Crystal & Space group & Case & Theory & Remark & Total spin moment m$_s$ of the cell [μB] & Largest local spin magnetic moment μ$_{spin}$ [μB] \\
\hline
WO$_2$Cl$_2$ & - & S substitutional on Cl (SCl) in a sheet, with 25% sulfur & TASK & - & 1 & 0.585 \\
Li$_2$HgSiSe$_4$ & I-42m & neutral Li-site vacancy (VLi), simulation box of 32 atoms & TM & doubtful & 0.339 & 0.040 \\
tetradymite-type Bi2Te2Se & R-3m & Re substituting for Bi, 1 in 14 & rVV10 & doubtful: the cell isn't fully relaxed & 2 & 1.326 \\
rutile SnO$_2$ & P4$_2$/mnm & P substitutional on O (PO), with 6.25% phosphorus & PBEsol & - & 0.926 & 0.459 \\
CsCaMnCl6 & C2 & Se substituting for Cl (site 1 of 3), 1 in 18 & EV93 & - & 11 & 4.097 \\
BaNiSe$_2$O$_8$ & R-3 & neutral O interstitial (O$_{\mathrm{i}}$), simulation box of 36 atoms & SOGGA11 & - & 6 & 1.628 \\
TiS$_3$ & P2$_1$/m & Co substitutional on Ti (CoTi), with 12.5% cobalt & r2SCAN+rVV10 & - & 1 & 1.178 \\
ThIn$_2$PbTe$_4$ & P2/m & I substitutional on Te (ITe) (next to 3 In, 2 Pb and 1 Th), 1 of 16 replaced & TM & doubtful & 0.167 & 0.029 \\